Computed values

otherwise clean GaSb(110) surface, reaction C2H5* → H* + C2H4(g) (β-hydride elimination; the group's β H atom goes to a surface Sb atom that is three or more bonds from its site) at two bonded surface atoms (Ga-C2H5 and bare Sb), 1.58 nm² cell | r2SCAN+rVV10 | ZPE correction to the barrier: -0.20 eV | change in zero-point energy on reaction to the separated products: -0.19 eV
SiO₂(101) surface (α-cristobalite) bearing 4.9 OH/nm² as single silanols, reaction O-Sb(OEt)2* + H2O → O-Sb(OH)(OEt)* + EtOH (co-reactant's ligand exchange; following O-H* + Sb(OEt)3 → O-Sb(OEt)2* + EtOH; the grafted Sb is bonded to one O of the surface), 1.63 nm² cell | r2SCAN+rVV10 | zero-point energy correction to the activation energy from the adsorbed state: -0.08 eV | zero-point vibrational energy (ZPVE) correction to the TS energy, relative to the separated reactants: 0.03 eV | ZPE correction to the adsorption energy of the unreacted adsorbed state: 0.11 eV | zero-point energy correction to the reaction energy from the separated reactants to the separated products: 0.04 eV
AlN(10-10), with one NH2 on each top Al and one H on each top N, reaction N-AlCl2* + NH3 + NH3 → N-AlCl(NH2)* + NH3·HCl (co-reactant's ligand exchange; following N-H* + AlCl3 → N-AlCl2* + HCl; the grafted Al is bonded to one N and two NH2 of the surface), 0.93 nm² cell | r2SCAN+rVV10 | zero-point energy correction to the activation barrier from the adsorbed state: -0.02 eV | ZPE contribution to the barrier height measured from the separated reactants: 0.15 eV | zero-point correction to the co-adsorption energy of both molecules before reaction: 0.17 eV
otherwise H-covered Si(001)-2×1 with unrebonded SB steps, reaction SiCl3* + H* → SiCl2* + HCl(g) (elimination from an adsorbed fragment; the group's Cl leaves with the other site's H) at two neighbouring atoms of a step's edge (Si-SiCl3 and Si-H), 4.73 nm² cell | r2SCAN+rVV10 | ZPE correction to the barrier: -0.15 eV
otherwise clean Si₀.₅Ge₀.₅(001)-(2×1) strained to the Si lattice constant (−2.0%), reaction SnH2* → SnH* + H* (decomposition of an adsorbed fragment; the group's H moves to a surface Ge atom that is bonded to its site) bridging neighbouring atoms of two dimers in one row (Si and Si), 2.36 nm² cell | r2SCAN+rVV10 (remark: one random arrangement of the alloy) | ZPE correction to the barrier: -0.06 eV
GaF₃(01-12) slab at its fivefold-coordinated site, ligand transfer F* + SiCl(CH3)3 → Cl* + SiF(CH3)3, which hands Cl to a top Ga atom (originally bonded to 5 F), 2.01 nm² cell | r2SCAN+rVV10 | zero-point correction to the activation barrier from the adsorbed state: -0.02 eV | ZPE correction to E_TS (referenced to separated reactants): -0.01 eV | ZPE correction to the adsorption energy before reaction: 0 eV
beta-Ga₂O₃(010) bearing 2.9 terminal F/nm² and 8.7 bridging F/nm² after fluorination, etch step *GaF3 + *O + HF(g) + H2O(g) → *GaF3-F + *O-H + H2O(g) (HF splitting its H-F bond over GaF3 and O, with H2O as the proton's relay), 1.37 nm² cell | r2SCAN+rVV10 (remark: the saddle covers only a later part of the step; the surface is metastable, as it has a lower form) | ZPE correction to the activation energy from the adsorbed state: -0.03 eV | zero-point vibrational energy (ZPVE) contribution to the transition state energy relative to isolated reactants: 0.15 eV
otherwise H-covered GaN(0001), reaction NH3(g) + CH3* → NH2* + CH4(g) (exchange with a surface group; the molecule's H atom bonds to the surface group's C atom, and the rest of the molecule stays on the surface) at a surface Al atom next to Ga, H on three top atoms in four, a neighbouring Ga bears H, 1.05 nm² cell | r2SCAN+rVV10 | zero-point energy correction to the activation energy from the adsorbed state: -0.15 eV | zero-point vibrational energy (ZPVE) correction to the TS energy, relative to the separated reactants: -0.01 eV | ZPE correction to the adsorption energy of the unreacted adsorbed state: 0.15 eV | zero-point energy correction to the reaction energy from the separated reactants to the separated products: 0.06 eV